First-principles data

Within r2SCAN+rVV10, AlGaS₂Te (Pmm2) (remark: doubtful) is found to have an electron effective mass m* of 0.52 m_e.
Within HSE, Ti₅Te₆Se₂ (C2/m) (remark: doubtful: the run may have ended in a false, metastable or unconverged electronic or spin state) is found to have a magnetic moment of 0.07 Bohr magnetons per atom.
In₂AlSb₂As (P3m1) was studied in GGA-PBEsol, where its E_form equals -0.12 eV per atom.
Within EAM (force field), Fe₄Co₃Pt₂ (Imm2) is found to have a mean atomic volume of 11.7 Å³/atom.
Within HSE, Cu₂HgSiS₂Se₂ (Fmm2) is found to have an electron effective mass m* of 0.17 m_e.
Within SevenNet-l3i5 (machine-learned potential), IrCo₆Pt₅ (Cmmm) (remark: without LO-TO splitting) is found to have a highest-frequency Γ mode without LO–TO splitting of 288 cm-1.
Co₂PtNi₄ (Imm2) was studied in GGA-PBEsol, where its magnetic moment equals 0.91 Bohr magnetons per atom.
H₂Mn₂O₃ (P3̄m1) was studied in rev-vdW-DF2 (remark: not the ground state), where its bulk modulus B0 equals 55 GPa.
Within MEAM (force field), Mn2Fe2Co3 (R3m) is found to have a lowest q = 0 optical phonon frequency ν_opt (minus sign if imaginary) of 55.68 cm-1.
FeNi₉Cu₂ (P4/mmm) was studied in GGA-PBEsol, where its mean density of states in a window of roughly ±0.4 eV centred on EF equals 1.179 states/eV per atom, its spin polarization P close to the Fermi level equals -49.63 % and its max. atomic spin moment ms equals 2.717 μ_B.
Within r²SCAN, VAgCd2 (P4/mmm) is found to have a reflectance at 589 nm of 65.85 %, a RI at 589 nm of 5.468, a 589 nm extinction coefficient of 4.712, a RI at 193 nm of 0.918 and a 193 nm extinction coefficient of 1.967.
AlGaP2Te4Se4 (P1) (+0.5% uniaxial strain along [100]) was studied in HISS, where its computed band gap Eg equals 1.75 eV.
Li₃AgI₄ (Pmm2) was studied in r2SCAN+D3(BJ)-ATM (remark: doubtful: it includes the strain energy of another functional's geometry), where its total-energy difference E − E(ordered I4̄2m) equals 0.259 meV per atom.
Within AM05, Pd₃Se (Cmcm) (remark: doubtful: it includes the strain energy of another functional's geometry) is found to have an E_form of -0.18 eV per atom.
Within DFT-LDA, La2PbI2 (R-3m) is found to have a computed Eg (direct) of 0.427 eV.
Within r²SCAN, ScPt₅Sb (P4/mmm) (under uniaxial strain of +3.6% in the [100] direction) is found to have a mean density of states in a window of roughly ±0.2 eV centred on EF of 0.146 states/eV per atom, a ΔE vs. the undeformed cell of 10.84 meV per atom and a uniaxial stress σ (positive in tension) of 5.757 GPa.
Within r²SCAN, ScHfAu₄Si₂ (Amm2) (biaxially strained by -1.6% in the (001) plane) is found to have a longest Si–X distance (X = first-shell neighbor) of 2.986 Å and a perpendicular strain ε⊥ along the (001) normal of 1.641 %.
Within DFT-LDA, SnSi₂O₆ (C222) (P2 atomic arrangement with 33% mixed pairs) (remark: doubtful: it includes the strain energy of another functional's geometry) is found to have an E_form of -2.40 eV per atom.
Within GGA-PBEsol, AgH2OCl (Pmma) (remark: doubtful) is found to have a hole effective mass mh* harmonically averaged over directions of 0.972 m_e.
TiTaNbN₃ (P3m1) (external pressure of 3 GPa) was studied in PET-OMat-S (machine-learned potential), where its mean atomic volume equals 10.4 Å³/atom.
TeAsI (P3m1) was studied in SCAN (remark: doubtful: it includes the strain energy of another functional's geometry), where its E_form equals -0.20 eV per atom.
CsICl6 (R-3) was studied in DD-r2SCANH, where its onset of the high-absorption region (α ≥ 10/μm) equals 4.460 eV, its reflectance at 589 nm equals 12.10 %, its RI at 589 nm equals 2.067, its 589 nm extinction coefficient equals 0.000, its RI at 193 nm equals 3.013 and its 193 nm extinction coefficient equals 1.106.
C₂H₄Sb₄ (Cc) was studied in r2SCAN+D3(BJ), where its electron effective mass m* equals 0.51 m_e.
Cu₂MnSiSSe₃ (Cm) was studied in LC-ωPBE, where its reflectance at 589 nm equals 12.59 %, its RI at 589 nm equals 2.100, its 589 nm extinction coefficient equals 0.000, its RI at 193 nm equals 2.510 and its 193 nm extinction coefficient equals 0.000.
Within rev-vdW-DF2, Sn₂ZrS₄Te₂ (P3̄m1) (external pressure of 2 GPa) is found to have a computed band gap Eg of 0.00 eV.
Within GGA-PBEsol, Nb2Ga (I4/mmm) is found to have an E_form of -0.22 eV per atom.
NbMn₂Te₆ (C2/m) was studied in r2SCAN+rVV10, where its magnetic moment equals 0.53 Bohr magnetons per atom.
ordered ScP₀.₅Sb₀.₅ (P6₃/mmc) was studied in r²SCAN, where its elastic stiffness coefficient c33 equals 149.0 GPa, its elastic stiffness coefficient c44 equals 73.26 GPa, its Poisson's ratio νH in the Hill approximation equals 0.247, its aggregate compressional wave velocity VP equals 5.798 km/s, its transverse sound velocity vt of the polycrystalline aggregate equals 3.360 km/s and its Debye characteristic temperature from elastic data equals 396.2 K.
Al₅As₃Se₃ (Pmm2) (external pressure of 0.5 GPa) was studied in HSE, where its computed Eg (direct) equals 2.089 eV and its hole effective mass mh* harmonically averaged over directions equals 0.941 m_e.
Within PET-OMAD-S (machine-learned potential), Ru₂PtPdNi₄ (Pmm2) (biaxially strained by +2% in the (010) plane) is found to have a mean atomic volume of 12.5 Å³/atom.
YAg (Cmcm) was studied in HSE12s (remark: without LO-TO splitting), where its highest-frequency Γ mode without LO–TO splitting equals 142 cm-1.
Within DFT-LDA, chalcopyrite cadmium tin phosphide is found to have a hole effective mass mh* harmonically averaged over directions of 0.075 m_e.